| formula | space group | theory | share of the density of states projected onto magnetic ions at the poorer gap edge in dynamical mean-field theory (0 if there is no gap or a wide band sets it) [%] |
|---|---|---|---|
| ReMn2B | Cmcm | r²SCAN+DMFT at 600 K with a fixed double counting | 0.00 |